Simulation summary

r²SCAN+D3(BJ)-ATM run on Ca2LaBiO6 (R-3) finished: V/N = 15 Å³ per atom
HSE run on Ag2NaAsO4 (I-42m), (100) face, 7.4 Å film finished: calculated minimum vertical band gap = 2.249 eV
GGA-PBEsol run on γ-CuMoO4 (P-1), F substituting for O (site 6 of 12), 1 in 24 finished: total magnetic moment per cell = 3 μ_B, largest local magnetic moment (spin contribution) = 0.554 μ_B
GGA-PBEsol run on Sn3Si3CGe5 (Cm), neutral Sn vacancy (next to 1 C), 36-atom cell, from the pure elements finished: formation energy E_f = 2.2 eV
MS-PBEl run on Mg2ZnSi (Amm2), (010) surface, 7.8 Å film finished: average DOS within approximately ±0.2 eV of the Fermi level = 0.422 states/eV per atom
PET-OMat-S (machine-learned potential) run on kesterite SnZnCu2Se4 (I-4), substitutional Mo on the Cu site (Mo_{Cu}) (site 1 of 2), 1 in 8 finished: substitutional energy = 2.2 eV
GGA-PBEsol run on Al5NiFe4 (P4/mmm), (110) face, 6.1 Å film finished: workfunction = 4.8 eV
r²SCAN-L run on MoNbN (P3m1), substitutional Sn on the Nb site (Sn_{Nb}), 1 in 9 finished: average DOS within approximately ±0.4 eV of the Fermi level = 0.634 states/eV per atom